First-principles data

- Ge1 Si3 Ta1 W1 (space group P4mm, no. 99): PBEsol volume 14.2 A^3/atom
- Ge1 Ru4 Sn3 (space group R3, no. 146): PBEsol volume 16.2 A^3/atom